formula  symmetry  system  theory  remark  result
ScGe2  Cmcm, No. 63  dilute carbon on the germanium site (CGe)  r2SCAN  with a chemical potential of 0.0 eV for the replaced atom  enthalpy of dissolution of the solute from its elemental form 2.41 eV
Li4Ca(BO3)2  Pnnm, No. 58  beryllium on the boron site (BeB)  r2SCAN with HSE06 band edges  -  unpaired-spin count for q = +1 0.00; unpaired-spin count for q = 0 1; unpaired-spin count for q = -1 0.00
MoO3  Pna2_1, No. 33  native molybdenum interstitial (Mo_i)  HSE06  -  (6+/5+) transition level above the valence band 2.33 eV; (6+/5+) transition level below the conduction band 0.75 eV
Pr3AsS5Cl2  Cc  (010) surface, ending in 2 Cl over 3 Pr, As and 2 S  r2SCAN  -  surface formation energy 0.54 J/m^2